NiSi(010) (clean surface, Pnma indexing, b = shortest axis), S atom (bonded to 4 F, and to 2 Si of the surface) of intact adsorbed SF4, surface concentration Γ = 0.89 nm⁻² / PBEsol ΔSCF on r2SCAN+rVV10 geometries (remark: not checked against measurements; the thin slab distorts; the surface is metastable, as it has a lower form; at best metastable, as a reacted form is lower) / EB(S 2p3/2) + Φ(adsorbate-free surface) − EB(S 2p3/2 of S bonded to 4 F in gas-phase SF4) -5.58 eV
silanol-terminated SiO2 (α-cristobalite, (101) face) with 4.9 single ≡Si–OH sites per nm², S atom (in HNiS; bonded to H and Ni; accepting an H bond from O) of the adsorbed product of the step O-Ni(C5H5)* + H2S → O-Ni(SH)* + CpH (earlier: NiCp2 binds at O-H and loses Cp as CpH), surface concentration Γ = 0.61 nm⁻² / HSE06 ΔSCF on r2SCAN+rVV10 geometries (remark: not checked against measurements; the product may have lower forms) / S 2p3/2 core-level shift with respect to S bound to 2 H atoms in gaseous H2S -1.63 eV